r2SCAN+rVV10 gives Sn3HgTl2Cl8 (R3m) an electron occupation of the 6s subshell per thallium atom of 1.9, a centre of gravity of the occupied Tl 6s states with respect to the top of the valence band of -3.97 eV, an electron occupation of the 6p subshell per thallium atom of 0.7, an electron occupation of the 5d subshell per mercury atom of 10, a centre of gravity of the occupied Hg 5d states with respect to the top of the valence band of -4.35 eV and an electron occupation of the 5s subshell per tin atom of 1.9.
HSE06 hybrid DFT gives C14H10N6 (P-1) a calculated band gap E_g of 4.1 eV.